Within transition-state theory on optB88-vdW//r2SCAN+rVV10 (no better than guessing on published processes), the initial uptake of tricarbonyl(trimethylenemethane)ruthenium after the inhibitor butanal (100 Pa; a full layer wherever it stays) on clean (0001) face of ruthenium versus the (0001) face of β-Si3N4 carrying 6.0 OH and 6.0 NH groups per square nanometer (10 Pa precursor partial pressure) (remark: r2SCAN+rVV10 missed its lab check on sticking probabilities; first steps on ideal surfaces, not a film's selectivity; the slab has a lower form; this approach missed its lab check on selectivity; uptake on Ru(0001) may be too high; uptake on hydroxylated Si3N4 may be too low) is found to have a log10 of the uptake rate on Ru(0001) over that on hydroxylated Si3N4 (150 °C) of 3.4.